Computed values

| compound | theory | remark | ΔE for moving the solute from its most stable bulk Ag site to the segregation site (negative = downhill) [eV] |
|---|---|---|---|
| C diffusion within the Σ5 symmetric tilt grain boundary with (210) boundary plane and [001] tilt axis in fcc Ag | r2SCAN | this method missed its lab check | -0.34 |